Relaxed structures from a DFT study of HCO adsorbed on Mo(110) precovered with 4.5 N(CH3)2 per nm²

They can include metastable forms and reference structures, such as a clean host or a free molecule. Learned potentials proposed many of the starting structures, and made any amorphous part.

A slab (C11H31Mo64N5O), relaxed in rev-vdW-DF2 with the first 32 atoms held:
112
Lattice="10.9074 0 0 -3.6358 10.2836 0 0 0 22.5" pbc="T T F"
Mo 0 0 6
Mo 2.727 0 6
Mo 5.454 0 6
Mo 8.181 0 6
Mo -0.909 2.571 6
Mo 1.818 2.571 6
Mo 4.545 2.571 6
Mo 7.272 2.571 6
Mo -1.818 5.142 6
Mo 0.909 5.142 6
Mo 3.636 5.142 6
Mo 6.363 5.142 6
Mo -2.727 7.713 6
Mo 0 7.713 6
Mo 2.727 7.713 6
Mo 5.454 7.713 6
Mo 0.909 1.285 8.226
Mo 3.636 1.285 8.226
Mo 6.363 1.285 8.226
Mo 9.089 1.285 8.226
Mo 0 3.856 8.226
Mo 2.727 3.856 8.226
Mo 5.454 3.856 8.226
Mo 8.181 3.856 8.226
Mo -0.909 6.427 8.226
Mo 1.818 6.427 8.226
Mo 4.545 6.427 8.226
Mo 7.272 6.427 8.226
Mo -1.818 8.998 8.226
Mo 0.909 8.998 8.226
Mo 3.636 8.998 8.226
Mo 6.363 8.998 8.226
Mo 2.707 0.015 10.434
Mo 1.83 2.538 10.419
Mo 0.892 5.142 10.429
Mo -2.712 7.697 10.449
Mo 0.015 7.705 10.448
Mo 5.432 0.024 10.457
Mo 8.137 0.03 10.505
Mo 10.869 0.024 10.476
Mo -0.892 2.548 10.451
Mo 4.571 2.542 10.475
Mo 7.31 2.537 10.493
Mo 3.616 5.144 10.47
Mo 6.334 5.165 10.483
Mo 9.057 5.174 10.468
Mo 2.749 7.686 10.488
Mo 5.485 7.668 10.492
Mo 5.525 3.825 12.546
Mo 8.174 3.849 12.536
Mo -0.029 3.877 12.495
Mo -1.847 9.01 12.517
Mo 0.891 9.034 12.521
Mo 3.645 9.014 12.521
Mo 6.353 8.988 12.541
Mo 2.756 3.887 12.569
Mo 0.945 1.257 12.664
Mo 3.599 1.344 12.662
Mo -0.88 6.396 12.674
Mo 1.733 6.492 12.685
Mo 6.328 1.278 12.94
Mo 9.131 1.291 12.93
Mo 4.585 6.395 12.866
Mo 7.291 6.451 12.936
C 3.047 5.307 14.142
O 2.999 6.665 14.375
N 4.66 1.058 14.524
N -0.111 1.569 14.522
N -1.978 6.652 14.517
N 7.72 1.14 14.609
H -0.053 3.749 14.598
N 5.89 6.315 14.617
H -1.904 8.821 14.633
H 1.191 9.166 14.641
H 5.991 4.207 14.841
H 3.798 9.303 14.832
H 5.866 8.383 15.001
H 4.366 3.072 15.114
H 7.842 3.199 15.05
H 8.975 4.625 15.108
H 3.017 4.721 15.085
C 0.154 2.838 15.206
C -1.778 7.899 15.248
H 7.17 9.834 15.152
C 0.826 10.063 15.209
C 4.035 10.208 15.426
C 0.127 0.545 15.548
C 4.278 2.065 15.526
H 1.209 2.9 15.531
C 5.862 5.118 15.453
C -1.721 5.613 15.523
C 5.738 7.437 15.543
H -0.236 9.929 15.461
C 7.752 2.241 15.576
H -0.762 7.926 15.681
H 3.226 1.914 15.841
H -0.66 5.636 15.846
H 1.186 0.552 15.879
H 4.991 10.027 15.941
H 4.909 5.048 16.013
H 4.73 7.435 16.002
H -0.487 2.965 16.101
H -2.507 8.015 16.075
H 6.897 0.017 16.206
H 6.833 2.269 16.187
H 6.679 5.12 16.196
H 1.397 10.009 16.157
H 8.605 2.129 16.269
H 10.415 0.734 16.449
H 4.901 1.985 16.441
H 8.566 5.773 16.427
H 6.484 7.383 16.358

A slab (C11H31Mo64N5O), relaxed in rev-vdW-DF2 with the first 32 atoms held:
112
Lattice="10.9074 0 0 -3.6358 10.2836 0 0 0 22.5" pbc="T T F"
Mo 0 0 6
Mo 2.727 0 6
Mo 5.454 0 6
Mo 8.181 0 6
Mo -0.909 2.571 6
Mo 1.818 2.571 6
Mo 4.545 2.571 6
Mo 7.272 2.571 6
Mo -1.818 5.142 6
Mo 0.909 5.142 6
Mo 3.636 5.142 6
Mo 6.363 5.142 6
Mo -2.727 7.713 6
Mo 0 7.713 6
Mo 2.727 7.713 6
Mo 5.454 7.713 6
Mo 0.909 1.285 8.226
Mo 3.636 1.285 8.226
Mo 6.363 1.285 8.226
Mo 9.089 1.285 8.226
Mo 0 3.856 8.226
Mo 2.727 3.856 8.226
Mo 5.454 3.856 8.226
Mo 8.181 3.856 8.226
Mo -0.909 6.427 8.226
Mo 1.818 6.427 8.226
Mo 4.545 6.427 8.226
Mo 7.272 6.427 8.226
Mo -1.818 8.998 8.226
Mo 0.909 8.998 8.226
Mo 3.636 8.998 8.226
Mo 6.363 8.998 8.226
Mo 1.791 2.567 10.438
Mo 9.991 2.561 10.437
Mo -1.799 5.138 10.44
Mo 6.354 5.146 10.445
Mo -0.889 10.27 10.44
Mo 1.835 10.268 10.428
Mo 4.541 2.581 10.496
Mo 7.25 2.582 10.469
Mo 0.934 5.105 10.476
Mo 3.656 5.139 10.487
Mo -0.031 7.731 10.46
Mo 2.724 7.716 10.453
Mo 5.452 7.75 10.463
Mo 8.156 7.746 10.484
Mo -3.613 10.238 10.495
Mo 4.541 10.276 10.489
Mo 0.896 1.23 12.532
Mo 3.64 1.271 12.54
Mo 9.13 1.287 12.534
Mo 8.226 3.866 12.53
Mo -0.851 6.381 12.53
Mo 7.225 6.441 12.539
Mo 4.587 6.403 12.614
Mo 1.786 6.487 12.577
Mo 6.373 1.424 12.721
Mo -0.01 3.877 12.7
Mo 5.412 3.89 12.735
Mo 0.93 8.926 12.656
Mo 3.617 9.143 12.662
Mo 2.659 3.664 12.803
Mo -1.833 8.968 12.902
Mo 6.32 8.963 12.909
O 3.174 6.062 14.101
C 3.905 4.829 14.165
H 8.052 6.3 14.431
N 6.213 2.814 14.531
H 8.341 3.421 14.538
N 1.173 3.607 14.51
N -0.232 8.999 14.489
N 4.759 9.265 14.531
H 1.25 1.452 14.624
N 7.683 8.462 14.568
H 3.427 0.83 14.726
H 8.727 1.118 14.662
H -0.369 6.92 14.918
H 1.206 5.641 15.113
C 7.673 7.105 15.133
C 8.296 0.261 15.235
C 7.409 3.376 15.171
H 4.203 4.689 15.215
H 4.727 7.239 15.186
C 1.079 2.355 15.252
H 4.276 2.421 15.306
C 0.021 10.189 15.294
H 0.118 0.096 15.411
C -0.054 7.864 15.397
H 7.246 0.517 15.468
C 1.095 4.648 15.545
H 6.684 6.822 15.53
C 4.456 8.237 15.541
H 7.205 4.38 15.585
H 1.077 10.226 15.612
C 5.297 2.59 15.659
H 1.007 7.75 15.697
C -3.289 9.362 15.73
H 0.096 2.256 15.754
H 3.375 8.225 15.778
H 1.871 2.292 16.03
H 7.751 2.737 16.012
H 8.403 7.011 15.96
H 0.121 4.595 16.072
H 8.863 0.247 16.188
H -0.614 10.235 16.203
H 5.63 1.733 16.276
H 5.282 3.47 16.332
H 1.898 4.507 16.298
H -0.647 7.997 16.325
H -2.336 9.358 16.285
H 6.838 9.034 16.438
H 4.998 8.431 16.486

A slab (C11H31Mo64N5O), relaxed in rev-vdW-DF2 with the first 32 atoms held:
112
Lattice="10.9074 0 0 -3.6358 10.2836 0 0 0 22.5" pbc="T T F"
Mo 0 0 6
Mo 2.727 0 6
Mo 5.454 0 6
Mo 8.181 0 6
Mo -0.909 2.571 6
Mo 1.818 2.571 6
Mo 4.545 2.571 6
Mo 7.272 2.571 6
Mo -1.818 5.142 6
Mo 0.909 5.142 6
Mo 3.636 5.142 6
Mo 6.363 5.142 6
Mo -2.727 7.713 6
Mo 0 7.713 6
Mo 2.727 7.713 6
Mo 5.454 7.713 6
Mo 0.909 1.285 8.226
Mo 3.636 1.285 8.226
Mo 6.363 1.285 8.226
Mo 9.089 1.285 8.226
Mo 0 3.856 8.226
Mo 2.727 3.856 8.226
Mo 5.454 3.856 8.226
Mo 8.181 3.856 8.226
Mo -0.909 6.427 8.226
Mo 1.818 6.427 8.226
Mo 4.545 6.427 8.226
Mo 7.272 6.427 8.226
Mo -1.818 8.998 8.226
Mo 0.909 8.998 8.226
Mo 3.636 8.998 8.226
Mo 6.363 8.998 8.226
Mo 8.172 0.019 10.448
Mo 4.563 2.572 10.435
Mo 3.619 5.139 10.442
Mo -2.704 7.704 10.438
Mo 7.252 10.28 10.433
Mo 2.727 0.011 10.475
Mo 5.433 0.009 10.486
Mo -0.873 2.55 10.471
Mo 1.794 2.569 10.498
Mo 7.294 2.553 10.457
Mo -1.797 5.13 10.484
Mo 0.877 5.147 10.474
Mo 6.361 5.157 10.455
Mo 0.003 7.706 10.457
Mo 2.722 7.713 10.484
Mo 5.465 7.697 10.463
Mo 5.445 3.815 12.518
Mo 8.2 3.837 12.529
Mo 2.748 3.86 12.52
Mo -1.827 8.985 12.534
Mo 6.373 9.03 12.52
Mo 1.867 6.428 12.6
Mo 3.648 9.001 12.588
Mo 3.668 1.188 12.705
Mo 6.405 1.308 12.682
Mo 9.066 1.251 12.692
Mo 0.884 1.388 12.689
Mo 7.252 6.336 12.686
Mo -0.953 6.408 12.671
Mo 4.581 6.506 12.732
Mo 0.874 9.032 12.716
Mo -0.016 3.901 12.903
C 3.271 7.301 14.201
O 2.139 8.113 14.17
N 7.739 1.246 14.508
N 0.877 2.604 14.517
N 5.996 6.377 14.492
H -2.041 9.588 14.527
N 0.072 10.17 14.491
H 2.761 3.73 14.614
N -0.529 5.397 14.552
H 7.47 3.325 14.793
H 5.506 4.31 14.797
H 6.423 8.45 14.821
H 8.298 5.145 14.857
H 1.554 5.687 14.911
H 4.352 9.44 14.858
H 5.59 0.559 15.109
H 9.934 1.853 15.149
C 2.144 2.97 15.165
C -1.111 9.633 15.165
H 2.797 2.1 15.342
H 3.504 7.093 15.265
C 7.966 0.107 15.412
C 7.51 2.398 15.386
C 5.689 5.243 15.367
C -1.697 5.35 15.437
C 0.584 5.787 15.425
C 6.209 7.521 15.385
C 4.68 0.151 15.556
C -0.014 2.141 15.588
H -0.918 8.638 15.607
H 0.477 6.832 15.772
H 8.939 0.199 15.932
H 6.542 2.313 15.919
H -1.835 6.325 15.945
H 2.197 0.023 15.985
H 4.771 5.442 15.957
H 7.079 7.34 16.046
H 5.33 7.715 16.032
H 0.41 1.263 16.114
H 1.959 3.464 16.139
H 6.506 5.039 16.088
H 1.294 9.51 16.112
H 7.185 0.039 16.191
H 8.301 2.495 16.152
H -1.583 4.578 16.224
H 4.276 0.886 16.282
H -0.177 2.932 16.346
H 0.619 5.139 16.323

A slab (C11H31Mo64N5O), relaxed in rev-vdW-DF2 with the first 32 atoms held:
112
Lattice="10.9074 0 0 -3.6358 10.2836 0 0 0 22.5" pbc="T T F"
Mo 0 0 6
Mo 2.727 0 6
Mo 5.454 0 6
Mo 8.181 0 6
Mo -0.909 2.571 6
Mo 1.818 2.571 6
Mo 4.545 2.571 6
Mo 7.272 2.571 6
Mo -1.818 5.142 6
Mo 0.909 5.142 6
Mo 3.636 5.142 6
Mo 6.363 5.142 6
Mo -2.727 7.713 6
Mo 0 7.713 6
Mo 2.727 7.713 6
Mo 5.454 7.713 6
Mo 0.909 1.285 8.226
Mo 3.636 1.285 8.226
Mo 6.363 1.285 8.226
Mo 9.089 1.285 8.226
Mo 0 3.856 8.226
Mo 2.727 3.856 8.226
Mo 5.454 3.856 8.226
Mo 8.181 3.856 8.226
Mo -0.909 6.427 8.226
Mo 1.818 6.427 8.226
Mo 4.545 6.427 8.226
Mo 7.272 6.427 8.226
Mo -1.818 8.998 8.226
Mo 0.909 8.998 8.226
Mo 3.636 8.998 8.226
Mo 6.363 8.998 8.226
Mo 8.198 0.032 10.384
Mo 7.289 2.577 10.444
Mo -2.704 7.705 10.44
Mo 0.027 7.692 10.438
Mo 0 0.014 10.456
Mo 2.742 0.007 10.479
Mo 5.45 0.009 10.483
Mo -0.892 2.568 10.461
Mo 1.825 2.58 10.473
Mo 4.521 2.58 10.456
Mo 0.907 5.13 10.461
Mo 9.077 5.144 10.496
Mo 3.635 5.161 10.458
Mo 6.345 5.162 10.487
Mo 2.711 7.717 10.487
Mo 5.471 7.687 10.487
Mo 6.417 1.263 12.535
Mo 5.394 3.867 12.528
Mo -1.795 8.946 12.53
Mo 6.354 8.938 12.542
Mo 8.261 3.789 12.552
Mo -0.968 6.346 12.626
Mo 1.833 6.498 12.639
Mo 3.706 9.024 12.615
Mo 0.831 1.191 12.662
Mo 3.577 1.296 12.693
Mo 9.086 1.297 12.663
Mo 0.092 3.889 12.698
Mo 2.713 3.85 12.669
Mo 4.505 6.434 12.744
Mo 0.889 9.116 12.774
Mo 7.197 6.419 12.89
C 3.008 7.793 14.187
O 1.591 7.811 14.28
N 4.316 0.295 14.497
N 10.282 1.033 14.461
H 5.997 3.783 14.482
N 1.538 3.899 14.526
N 5.707 5.967 14.543
N -2.153 6.332 14.47
H 6.45 0.881 14.554
H 6.867 9.171 14.59
H 1.909 1.825 14.828
H 8.397 4.242 14.796
H -1.965 8.411 14.788
H 0.981 5.909 14.988
H -0.686 3.051 15.099
C 5.563 4.62 15.111
C 5.544 0.694 15.191
H 3.405 7.508 15.171
H -1.257 10.093 15.202
C 6.596 10.064 15.206
C 8.738 5.153 15.332
C -1.871 7.465 15.347
C 1.997 2.782 15.365
H 4.515 4.402 15.375
H 5.488 7.902 15.374
C 9.933 2.059 15.459
C 1.442 5.033 15.456
C -0.24 10.228 15.588
H 8.845 2.056 15.673
H 3.057 2.912 15.658
H -1.171 4.936 15.749
C 5.602 6.868 15.7
H 5.6 9.906 15.662
H 5.376 1.602 15.803
H 2.438 5.326 15.846
H -0.844 7.405 15.752
H 2.265 10.165 15.856
H 6.168 4.5 16.031
H -3.554 10.051 16.02
H 0.096 9.302 16.09
H 8.05 5.3 16.187
H -2.575 7.529 16.201
H 1.413 2.712 16.302
H 0.825 4.752 16.334
H 4.726 6.602 16.325
H 3.368 0.746 16.351
H -0.456 1.86 16.417
H 6.489 6.783 16.352

A slab (C10H30Mo64N5), relaxed in rev-vdW-DF2 with the first 32 atoms held:
109
Lattice="10.9074 0 0 -3.6358 10.2836 0 0 0 22.5" pbc="T T F"
Mo 0 0 6
Mo 2.727 0 6
Mo 5.454 0 6
Mo 8.181 0 6
Mo -0.909 2.571 6
Mo 1.818 2.571 6
Mo 4.545 2.571 6
Mo 7.272 2.571 6
Mo -1.818 5.142 6
Mo 0.909 5.142 6
Mo 3.636 5.142 6
Mo 6.363 5.142 6
Mo -2.727 7.713 6
Mo 0 7.713 6
Mo 2.727 7.713 6
Mo 5.454 7.713 6
Mo 0.909 1.285 8.226
Mo 3.636 1.285 8.226
Mo 6.363 1.285 8.226
Mo 9.089 1.285 8.226
Mo 0 3.856 8.226
Mo 2.727 3.856 8.226
Mo 5.454 3.856 8.226
Mo 8.181 3.856 8.226
Mo -0.909 6.427 8.226
Mo 1.818 6.427 8.226
Mo 4.545 6.427 8.226
Mo 7.272 6.427 8.226
Mo -1.818 8.998 8.226
Mo 0.909 8.998 8.226
Mo 3.636 8.998 8.226
Mo 6.363 8.998 8.226
Mo 4.56 2.574 10.435
Mo 3.624 5.141 10.445
Mo -2.709 7.701 10.441
Mo 7.253 10.276 10.429
Mo 2.724 0.012 10.483
Mo 5.424 0.013 10.475
Mo 8.163 0.009 10.454
Mo -0.873 2.55 10.464
Mo 1.796 2.572 10.498
Mo 7.292 2.554 10.458
Mo -1.791 5.132 10.491
Mo 0.893 5.16 10.492
Mo 6.361 5.156 10.459
Mo -0.005 7.712 10.455
Mo 2.722 7.717 10.466
Mo 5.458 7.689 10.465
Mo 2.757 3.85 12.53
Mo 5.446 3.808 12.522
Mo 8.212 3.846 12.535
Mo -1.844 8.979 12.537
Mo 6.369 9.034 12.518
Mo 1.853 6.465 12.578
Mo 3.618 8.986 12.559
Mo 3.661 1.205 12.697
Mo 6.393 1.308 12.674
Mo 9.074 1.25 12.68
Mo 0.877 1.39 12.683
Mo 7.248 6.328 12.681
Mo -0.953 6.432 12.677
Mo 4.565 6.499 12.678
Mo 0.905 9.016 12.686
Mo 0.004 3.91 12.91
N 7.723 1.217 14.479
N 0.869 2.584 14.52
N -0.386 5.47 14.534
N 5.887 6.365 14.452
H -2.036 9.573 14.517
N 0.098 10.103 14.46
H 2.717 3.758 14.633
H 1.724 5.939 14.707
H 7.548 3.3 14.829
H 5.473 4.269 14.753
H 6.296 8.434 14.813
H 4.095 9.369 14.789
H 8.492 5.09 15.004
H 5.603 0.521 15.089
H 9.943 1.781 15.144
C -1.096 9.597 15.142
C 2.131 2.964 15.169
C 7.913 0.036 15.335
H 2.809 2.106 15.326
C 5.635 5.21 15.321
C 0.769 5.966 15.289
C 7.533 2.353 15.391
C 6.065 7.502 15.364
C 4.711 0.07 15.527
C -1.485 5.388 15.509
C -0.012 2.088 15.585
H 0.608 7 15.647
H -0.929 8.601 15.589
H 5.307 10.268 15.734
H 6.555 2.296 15.909
H 4.722 5.373 15.929
H 2.235 0.002 15.958
H 6.48 5.025 16.017
H -1.662 6.373 15.985
H 5.157 7.684 15.973
H 0.433 1.215 16.101
H 6.913 7.317 16.055
H 1.357 9.417 16.051
H 7.223 0.046 16.2
H 8.319 2.394 16.169
H 1.937 3.429 16.156
H 0.972 5.331 16.176
H 4.294 0.764 16.287
H -1.257 4.664 16.316
H -0.194 2.867 16.352
